Simulation summary

1. clean m-HfO₂(1̄11), reaction N2H4 → NHNH2* + H* (dissociative adsorption), 1.31 nm² supercell: r2SCAN+rVV10 length of the newly formed H–O bond in the product 1.06 Å, length of the newly formed N–Hf bond in the product 2.25 Å